DFT results

Formula & Space group & Case & Functional & Remark & Ionization energy [eV] \\
\hline
(11-20) rhombohedral InAlPAs surface & R3m, No. 160 & 10.1 Å thick film & DFT-HSE06 & - & 5.6 \\
(010) monoclinic YScIn$_{2}$N$_{4}$ surface & C2/m, No. 12 & 6.7 Å thick film & DFT-PBE & - & 4.1 \\
(11-20) rhombohedral InGaPAs surface & R3m, No. 160 & 8.3 Å thick film & DFT-PBE & - & 5.1 \\
Hf$_{3}$ZrSe$_{4}$Te$_{3}$S & - & 2D sheet & HSEsol & doubtful: the step to a band edge, which was taken from another method's bands, may not hold here & 5.1 \\